First-principles data

r2SCAN meta-GGA predicts that the (10-12) face of trigonal Ba3FeTa2O9 [P-3m1] has a surface formation energy of 1.11 J/m2.